Simulation summary

According to PET-OMAD-S (machine-learned potential), orthorhombic CaMgAgLa (Imm2, no. 44) has a cell volume per atom of 27.7 Å^3/atom.
At the PET-OMat-S (machine-learned potential) level, trigonal InAl<sub>2</sub>NP<sub>2</sub> (P3m1, no. 156) (4 GPa) shows a cell volume per atom of 18.3 Å^3/atom.